an O vacancy near the interface of amorphous ZrO2 on amorphous Al2O3, 4.1 Å into the amorphous ZrO2 from interface 2, at a site bonded to 3 Zr by r2SCAN meta-GGA (remark: one site in one model; a metastable level in HSE06; the glass itself may hold the carrier; not converged with the cell's size; a lower structure may be missing; the same calculation in HSE06 missed its lab check) → Et − Ev (+2/+1), a-ZrO2 3.49 eV
oxygen vacancy near the a-ZrO2/a-SiO2 interface, layer: amorphous ZrO2, distance from interface 1: 5.6 Å, bonded atoms: 3 Zr by r2SCAN meta-GGA (remark: one site in one model; the glass itself may hold the carrier; the same calculation in HSE06 missed its lab check) → Et − Ev (+1/0), a-ZrO2 3.74 eV